Calculated properties

[r2SCAN+rVV10] α-cristobalite SiO2(101) with 4.9 single silanols per nm², band of the bend of OH bonded to Ge (one mode per cell) at the reacting site before the step Ge-O-H* + Hf(NMe2)4 → Ge-O-Hf(NMe2)3* + HNMe2 (earlier: GeCl4 binds at O-H and loses Cl as HCl, then H2O replaces the grafted group's Cl with OH, releasing HCl (three times)), 1.6 nm² cell (remark: not checked against measurements): infrared intensity (per cell, field normal to the surface) = 4.3 km/mol